First-principles data

With r2SCAN ΔSCF on r2SCAN+rVV10 geometries, we obtain for an F atom (bonded to B, and to Hf of the surface; F-B 1.57 Å, F-surface Hf 2.08 Å) of intact adsorbed BF3 on bare monoclinic HfO2(001) (coverage 0.95 per nm²) (remark: its lab check passed, but had no case like this; the surface is metastable, as it has a lower form; partly dissociated, with a bond stretched by over 18%; at best metastable, as a reacted form is lower; a bond of the surface opens) a core-level F 1s binding energy (from the vacuum level of the adsorbate-free surface, calibrated to one measured line) of 692.55 eV.